Calculations on HfSn3SSe7 (P3m1) (-2.4% biaxial strain in the (0001) plane) with r2SCAN+D3(BJ) yield a wavenumber of the lowest-lying optical phonon at the Brillouin zone centre (negative if imaginary) of 14.39 cm-1. With DFT-PBEsol, we obtain for Ag2SiS3 (Cmc21) a CBM effective mass of 0.20 m₀. Calculations on FeSi-type PtAl (+1.2% uniaxial strain along [111]) with DFT-HSE06 (remark: without LO-TO splitting) yield a highest phonon wavenumber at q = 0 (without LO–TO splitting) of 346 cm-1. With DFT-HSE06, we obtain for Mg3ZnS3Te (Pm) a CBM effective mass of 0.24 m₀. Calculations on Ag8Al intermetallic (I4/mmm) (-1.5% biaxial strain in the (110) plane) with DFT-r2SCAN (remark: without LO-TO splitting) yield a highest phonon wavenumber at q = 0 (without LO–TO splitting) of 202 cm-1. Calculations on MgZn5S3Se3 (P3m1) with PBEsol+D3 yield a CBM effective mass of 0.14 m₀. With PBEsol+DMFT, we obtain for Ta2Nb2GeSi (P4mm) a largest paramagnetic-state d-shell local moment at long times of 0.055 μB, a maximum short-time (τ = 0) d-shell moment of 1.701 μB and a quasi-particle mass in units of the bare band mass of 1.032. Calculations on CaMgAu2In2 intermetallic (P-3m1) (on the lattice of SrMgAu2In2) with DFT-HSE06 (remark: without LO-TO splitting) yield a highest phonon wavenumber at q = 0 (without LO–TO splitting) of 179 cm-1. Calculations on MgTiCu4 intermetallic (F-43m) with DFT-PBEsol yield a direction-averaged Drude plasma frequency of 2.572 eV, a bulk resistivity × MFP, directional mean of 21.66 10⁻¹⁶ Ω m², a Poisson's ratio from the Hill-averaged bulk and shear moduli of 0.293, a v_L (polycrystal) of 5.663 km s⁻¹, a polycrystalline shear wave velocity of 3.066 km s⁻¹ and an elastic-constant Debye temperature T_D of 429.3 K. With DFT-HSE06, we obtain for CuPd2Sn intermetallic (Fm-3m) (on the lattice of HfPd2Sn) a wavenumber of the lowest-lying optical phonon at the Brillouin zone centre (negative if imaginary) of 71.45 cm-1. Calculations on La2SeO5 (Aem2) (at 4 GPa) with PBEsol+D3(BJ) yield a calculated bandgap energy of 3.41 eV. Calculations on gallium antimonide (GaSb) (-1.5% biaxial strain in the (110) plane) with DFT-r2SCAN yield an elastic strain energy of 4.890 meV atom⁻¹ and an average in-plane normal stress (+ tensile, − compressive) of -1.842 GPa.